Computed values

Calculations on NiRh$_{3}$As$_{2}$ (Ibam, #72) with r2SCAN yield a bare Drude plasma energy of 3.30 eV, a lowest bare plasma energy over all polarisations of 3.19 eV, a lowest plasmon energy of 22.11 eV, a solar-weighted absorptance of an optically thick sample of 48 %, a VLT (10 nm film) of 24 % and a hyperbolic bandwidth of 0.00 eV.
Calculations on RhCuSn$_{4}$ (I4/mcm, #140) with r2SCAN yield a bare Drude plasma energy of 3.03 eV, a lowest bare plasma energy over all polarisations of 2.68 eV, a lowest plasmon energy of 14.00 eV, a plasmonic quality factor −ε$_{1}$/ε$_{2}$ at 633 nm of 0.12, a solar-weighted absorptance of an optically thick sample of 36 % and a VLT (10 nm film) of 15 %.
Calculations on Ti$_{3}$MnCo$_{2}$ (P4/mmm, #123) with r2SCAN yield a bare Drude plasma energy of 4.15 eV, a lowest bare plasma energy over all polarisations of 4.00 eV, a lowest plasmon energy of 15.96 eV, a solar-weighted absorptance of an optically thick sample of 45 %, a VLT (10 nm film) of 15 % and a hyperbolic bandwidth of 0.00 eV.
With r2SCAN+rVV10, we obtain for SrTi$_{8}$S$_{16}$ (P$\bar{3}$m1, #164) a bare Drude plasma energy of 2.06 eV, a lowest bare plasma energy over all polarisations of 0.07 eV, a lowest plasmon energy of 0.66 eV, a transparency bandwidth above the plasmon resonance of 0.11 eV, a solar-weighted absorptance of an optically thick sample of 67 % and a VLT (10 nm film) of 43 %.
With r2SCAN+rVV10, we obtain for Y$_{8}$Si$_{3}$Te$_{3}$Se (R$\bar{3}$m, #166) a bare Drude plasma energy of 2.35 eV, a lowest bare plasma energy over all polarisations of 2.01 eV, a lowest plasmon energy of 15.14 eV, a solar-weighted absorptance of an optically thick sample of 60 %, a VLT (10 nm film) of 41 % and a hyperbolic bandwidth of 0.00 eV.
With r2SCAN, we obtain for Mg2TiGa (P4/mmm) a bare Drude plasma energy of 2.50 eV, a lowest bare plasma energy over all polarisations of 1.54 eV, a lowest plasmon energy of 13.95 eV, a solar-weighted absorptance of an optically thick sample of 45 %, a VLT (10 nm film) of 19 % and a hyperbolic bandwidth of 0.00 eV.
Calculations on Sr$_{3}$Pt$_{2}$P$_{3}$ (Cmcm, #63) with r2SCAN yield a bare Drude plasma energy of 2.50 eV, a lowest bare plasma energy over all polarisations of 1.18 eV, a lowest plasmon energy of 14.53 eV, a solar-weighted absorptance of an optically thick sample of 61 %, a VLT (10 nm film) of 41 % and a hyperbolic bandwidth of 0.54 eV.
With r2SCAN, we obtain for IrPtGe6S2 (P-1) a bare Drude plasma energy of 2.99 eV, a lowest bare plasma energy over all polarisations of 2.12 eV, a lowest plasmon energy of 18.77 eV, a solar-weighted absorptance of an optically thick sample of 54 %, a VLT (10 nm film) of 21 % and a hyperbolic bandwidth of 0.00 eV.
With r2SCAN, we obtain for LaAgSi (P6$_{3}$mc, #186) a bare Drude plasma energy of 1.86 eV, a lowest bare plasma energy over all polarisations of 0.94 eV, a lowest plasmon energy of 12.74 eV, a solar-weighted absorptance of an optically thick sample of 50 %, a VLT (10 nm film) of 34 % and a hyperbolic bandwidth of 0.03 eV.
Calculations on Am (Fm$\bar{3}$m, #225) with r2SCAN yield a bare Drude plasma energy of 2.48 eV, a lowest plasmon energy of 7.86 eV, a plasmonic quality factor −ε$_{1}$/ε$_{2}$ at 633 nm of 0.02, a solar-weighted absorptance of an optically thick sample of 42 %, a VLT (10 nm film) of 22 % and a mean ε2 over 800–2500 nm (interband only, no Drude term) of 37.
Calculations on Au$_{3}$Sn$_{2}$Ge$_{2}$ (C2/m, #12) with r2SCAN yield a bare Drude plasma energy of 5.71 eV, a lowest bare plasma energy over all polarisations of 5.02 eV, a lowest plasmon energy of 11.98 eV, a plasmonic quality factor −ε$_{1}$/ε$_{2}$ at 633 nm of 0.88, a solar-weighted absorptance of an optically thick sample of 25 % and a VLT (10 nm film) of 16 %.
Calculations on Tl2Cu3Br8 (C2/m) with r2SCAN+U+rVV10 yield a bare Drude plasma energy of 1.69 eV, a lowest bare plasma energy over all polarisations of 1.13 eV, a lowest plasmon energy of 14.99 eV, a plasmonic quality factor −ε$_{1}$/ε$_{2}$ at 633 nm of 0.01, a solar-weighted absorptance of an optically thick sample of 72 % and a VLT (10 nm film) of 80 %.
With r2SCAN, we obtain for WPt$_{2}$Cu (P4/mmm, #123) a bare Drude plasma energy of 5.96 eV, a lowest bare plasma energy over all polarisations of 5.57 eV, a plasmonic quality factor −ε$_{1}$/ε$_{2}$ at 633 nm of 0.12, a solar-weighted absorptance of an optically thick sample of 35 %, a VLT (10 nm film) of 17 % and a hyperbolic bandwidth of 0.00 eV.
With r2SCAN, we obtain for VMn$_{2}$Fe$_{5}$ (I4/mmm, #139) a bare Drude plasma energy of 3.84 eV, a lowest bare plasma energy over all polarisations of 3.18 eV, a lowest plasmon energy of 9.23 eV, a plasmonic quality factor −ε$_{1}$/ε$_{2}$ at 633 nm of 0.01, a solar-weighted absorptance of an optically thick sample of 39 % and a VLT (10 nm film) of 20 %.
With r2SCAN, we obtain for MgCuAuGa (F$\bar{4}$3m, #216) a bare Drude plasma energy of 7.87 eV, a lowest plasmon energy of 13.73 eV, a plasmonic quality factor −ε$_{1}$/ε$_{2}$ at 633 nm of 0.00, a solar-weighted absorptance of an optically thick sample of 29 %, a VLT (10 nm film) of 14 % and a mean ε2 over 800–2500 nm (interband only, no Drude term) of 14.
With r2SCAN+rVV10, we obtain for BaRh$_{2}$Sb (R$\bar{3}$m, #166) a bare Drude plasma energy of 3.56 eV, a lowest bare plasma energy over all polarisations of 1.57 eV, a lowest plasmon energy of 10.74 eV, a plasmonic quality factor −ε$_{1}$/ε$_{2}$ at 633 nm of 0.04, a solar-weighted absorptance of an optically thick sample of 49 % and a VLT (10 nm film) of 35 %.